First-principles data

* Be₈ZrTa₃ (Fmmm, #69): r2SCAN bulk modulus B 163 GPa
* Pb3Cd3SSe5 (P3m1): r2SCAN theoretical smallest direct gap 1.481 eV
* MoNi₂Zn (P4/mmm, #123): PET-OMat-S (machine-learned potential) (remark: without LO-TO splitting) highest optical phonon frequency at Γ 252 cm⁻¹
* AgGaTe₂ (I4/mcm, #140): PBEsol E_f -0.02 eV/atom; vs expt.: AgGaTe2 (I-42d): formation enthalpy = -0.3633 eV/atom